Calculated properties

IrRuSb6 in C2/m, monoclinic / r2SCAN+rVV10 / plasma frequency: 1.88 eV / rms Fermi velocity: 2.35 ×10⁵ m/s / resistivity times mean free path: 38.2 ×10⁻¹⁶ Ω m² / lowest plasma frequency: 1.76 eV / highest plasma frequency: 1.96 eV / resistivity times mean free path along best axis: 36.2 ×10⁻¹⁶ Ω m²
Cd3Au2Y3 in P-62m, hexagonal / DFT-r2SCAN / plasma frequency: 4.62 eV / rms Fermi velocity: 5.29 ×10⁵ m/s / resistivity times mean free path: 13.1 ×10⁻¹⁶ Ω m² / lowest plasma frequency: 4.17 eV / highest plasma frequency: 5.39 eV / resistivity times mean free path along best axis: 8.30 ×10⁻¹⁶ Ω m²
ThTc4Ge2 in Cmmm / DFT-r2SCAN / plasma frequency: 3.08 eV / rms Fermi velocity: 3.52 ×10⁵ m/s / resistivity times mean free path: 19.4 ×10⁻¹⁶ Ω m² / lowest plasma frequency: 1.92 eV / highest plasma frequency: 3.56 eV / resistivity times mean free path along best axis: 15.1 ×10⁻¹⁶ Ω m²
Zr2HfScP4 in P2/m, monoclinic / DFT-r2SCAN / plasma frequency: 5.28 eV / rms Fermi velocity: 7.07 ×10⁵ m/s / resistivity times mean free path: 13.2 ×10⁻¹⁶ Ω m² / lowest plasma frequency: 5.09 eV / highest plasma frequency: 5.42 eV / resistivity times mean free path along best axis: 12.7 ×10⁻¹⁶ Ω m²
Ga2Rh3W in P4/mmm, tetragonal / DFT-r2SCAN / plasma frequency: 4.88 eV / rms Fermi velocity: 5.25 ×10⁵ m/s / resistivity times mean free path: 12.9 ×10⁻¹⁶ Ω m² / lowest plasma frequency: 4.62 eV / highest plasma frequency: 5.01 eV / resistivity times mean free path along best axis: 12.6 ×10⁻¹⁶ Ω m²
Zn9Pt4Zr11 in Cmmm, orthorhombic / DFT-r2SCAN / plasma frequency: 2.52 eV / rms Fermi velocity: 2.95 ×10⁵ m/s / resistivity times mean free path: 25.7 ×10⁻¹⁶ Ω m² / lowest plasma frequency: 1.56 eV / highest plasma frequency: 3.65 eV / resistivity times mean free path along best axis: 14.1 ×10⁻¹⁶ Ω m²
Ca2Y2Pd3 in R-3m / DFT-r2SCAN / plasma frequency: 3.40 eV / rms Fermi velocity: 3.55 ×10⁵ m/s / resistivity times mean free path: 16.7 ×10⁻¹⁶ Ω m² / lowest plasma frequency: 2.96 eV / highest plasma frequency: 3.60 eV / resistivity times mean free path along best axis: 15.1 ×10⁻¹⁶ Ω m²
Zr2MgYN in P4/mmm, tetragonal / DFT-r2SCAN / plasma frequency: 3.78 eV / rms Fermi velocity: 4.71 ×10⁵ m/s / resistivity times mean free path: 16.5 ×10⁻¹⁶ Ω m² / lowest plasma frequency: 3.72 eV / highest plasma frequency: 3.90 eV / resistivity times mean free path along best axis: 15.8 ×10⁻¹⁶ Ω m²
AlTiZr in P6_3/mmc, hexagonal / DFT-r2SCAN / plasma frequency: 3.76 eV / rms Fermi velocity: 3.27 ×10⁵ m/s / resistivity times mean free path: 11.8 ×10⁻¹⁶ Ω m² / lowest plasma frequency: 3.24 eV / highest plasma frequency: 4.62 eV / resistivity times mean free path along best axis: 8.35 ×10⁻¹⁶ Ω m²
Bi2PtBa in Cmcm, orthorhombic / r2SCAN+rVV10 / plasma frequency: 3.65 eV / rms Fermi velocity: 7.04 ×10⁵ m/s / resistivity times mean free path: 26.9 ×10⁻¹⁶ Ω m² / lowest plasma frequency: 2.32 eV / highest plasma frequency: 4.30 eV / resistivity times mean free path along best axis: 19.6 ×10⁻¹⁶ Ω m²
BiSn4Mg8 in Pm-3m, cubic / DFT-r2SCAN / plasma frequency: 4.90 eV / rms Fermi velocity: 9.79 ×10⁵ m/s / resistivity times mean free path: 21.7 ×10⁻¹⁶ Ω m²
ZnSrSb2 in Pnma, orthorhombic / r2SCAN+rVV10 / plasma frequency: 0.75 eV / rms Fermi velocity: 3.41 ×10⁵ m/s / resistivity times mean free path: 347 ×10⁻¹⁶ Ω m² / lowest plasma frequency: 0.60 eV / highest plasma frequency: 0.88 eV / resistivity times mean free path along best axis: 308 ×10⁻¹⁶ Ω m²
β-FeTiH in Pmma, orthorhombic / DFT-r2SCAN / plasma frequency: 3.86 eV / rms Fermi velocity: 3.85 ×10⁵ m/s / resistivity times mean free path: 13.8 ×10⁻¹⁶ Ω m² / lowest plasma frequency: 3.57 eV / highest plasma frequency: 4.08 eV / resistivity times mean free path along best axis: 12.1 ×10⁻¹⁶ Ω m²
Sc3Cu2Au in P-3m1 / DFT-r2SCAN / plasma frequency: 4.28 eV / rms Fermi velocity: 4.56 ×10⁵ m/s / resistivity times mean free path: 12.8 ×10⁻¹⁶ Ω m² / lowest plasma frequency: 4.20 eV / highest plasma frequency: 4.32 eV / resistivity times mean free path along best axis: 12.7 ×10⁻¹⁶ Ω m²
CoCu4S4 in I-42m, tetragonal / DFT-r2SCAN / plasma frequency: 0.52 eV / rms Fermi velocity: 1.30 ×10⁵ m/s / resistivity times mean free path: 255 ×10⁻¹⁶ Ω m² / lowest plasma frequency: 0.48 eV / highest plasma frequency: 0.58 eV / resistivity times mean free path along best axis: 200 ×10⁻¹⁶ Ω m²
Al2Fe3B2 in P2/m, monoclinic / DFT-r2SCAN / plasma frequency: 1.79 eV / rms Fermi velocity: 1.80 ×10⁵ m/s / resistivity times mean free path: 29.8 ×10⁻¹⁶ Ω m² / lowest plasma frequency: 1.27 eV / highest plasma frequency: 2.09 eV / resistivity times mean free path along best axis: 22.6 ×10⁻¹⁶ Ω m²